First-principles data

compound & case & functional & remark & result \\
\hline
bare (0001) surface of α-Al$_2$O$_3$ & surface Al atom (bonded to 3 O, and to O of the adsorbate; 0.3 Å above the adsorbate-free surface's top heavy atom) beside intact adsorbed MeOH, adsorption density 0.73 nm⁻² & HSE06 ΔSCF on r2SCAN+rVV10 geometries & its calibration, in a metal, may not carry over & aluminum 2p3/2 ionisation energy referred to the adsorbate-free surface's vacuum level after calibration against a single measured line 78.57 eV \\
bare AlN(10-10) & Al atom (bonded to 3 C, and to N of the surface) of intact adsorbed AlMe3, coverage 1.08 per nm² & HSE06 ΔSCF on r2SCAN+rVV10 geometries & its lab check passed, but had no case like this; its calibration, in a metal, may not carry over; at best metastable, as a reacted form is lower & aluminum 2p3/2 ionisation energy referred to the adsorbate-free surface's vacuum level after calibration against a single measured line 77.73 eV \\
clean (110) surface of RuAl & surface Al atom (bonded to 6 Ru and 2 Al, and to O of the adsorbate; 0.1 Å above the adsorbate-free surface's top heavy atom) beside intact adsorbed AlMe2(OiPr), adsorption density 1.00 nm⁻² & r2SCAN ΔSCF on r2SCAN+rVV10 geometries & its lab check passed, but had no case like this; its calibration, in a metal, may not carry over; at best metastable, as a reacted form is lower & E$_B$(Al 2p3/2) (E$_F$ = 0, calibrated to one experimental line) 72.31 eV \\
silanol-terminated SiO$_2$ (α-cristobalite, (101) face) with 4.9 single ≡Si–OH sites per nm² & Al atom (in C6H19AlHfN3O2; bonded to 2 O, and to 2 O of the surface) of the adsorbed product of the step Al-O-H* + Hf(NMe2)4 → Al-O-Hf(NMe2)3* + HNMe2 (earlier: AlMe3 monomer binds at O-H and loses Me as CH4, then H2O replaces the grafted group's Me with OH, releasing CH4 (twice)), adsorption density 0.61 nm⁻² & HSE06 ΔSCF on r2SCAN+rVV10 geometries & its lab check passed, but had no case like this; its calibration, in a metal, may not carry over; the product may have lower forms & aluminum 2p3/2 ionisation energy referred to the adsorbate-free surface's vacuum level after calibration against a single measured line 79.99 eV \\
bare Al(111) & surface Al atom (bonded to 7 Al, and to Cl and Hf of the adsorbate; 0.3 Å above the adsorbate-free surface's top heavy atom) beside intact adsorbed HfCl4, coverage 0.91 per nm² & r2SCAN ΔSCF on r2SCAN+rVV10 geometries & its lab check passed, but had no case like this & E$_B$(Al 2p3/2) (E$_F$ = 0, calibrated to one experimental line) 73.13 eV; E$_B$(Al 2p3/2) − E$_B$(substrate Al 2p3/2) 0.48 eV; Al 2p3/2 initial-state shift vs. the substrate line 0.47 eV; final-state term of ΔE$_B$(Al 2p3/2) relative to the substrate peak 0.01 eV \\
clean (110) surface of NiAl & surface Al atom (bonded to 6 Ni and 2 Al, and to O of the adsorbate; 0.2 Å above the adsorbate-free surface's top heavy atom) beside intact adsorbed hexafluoroacetylacetone (enol), adsorption density 1.08 nm⁻² & PBEsol ΔSCF on r2SCAN+rVV10 geometries & its lab check passed, but had no case like this; its calibration, in a metal, may not carry over & E$_B$(Al 2p3/2) (E$_F$ = 0, calibrated to one experimental line) 72.88 eV \\
a-InGaZnO$_4$ functionalized with OH at 6.9 groups/nm² & Al atom (in C4H10Al; bonded to 2 C, and to 2 O of the surface) of reacted AlEt3 (split into C4H10Al (on O) and C2H5 (on Ga)), adsorption density 0.86 nm⁻² & PBEsol ΔSCF on r2SCAN+rVV10 geometries & its lab check passed, but had no case like this; one small patch, and a learned potential made the glass; the surface is metastable, as it has a lower form; its calibration, in a metal, may not carry over; other products may be lower & aluminum 2p3/2 ionisation energy referred to the adsorbate-free surface's vacuum level after calibration against a single measured line 77.70 eV \\